crystal	symmetry	case	theory	mean distance from Hg to its 4 nearest neighbours [Å]
ZnHgAs2P2	P2221	2 + 2 superlattice	r2SCAN	2.676
CdHgZn4Se2Te4	C222	1 + 1 superlattice	r2SCAN	2.844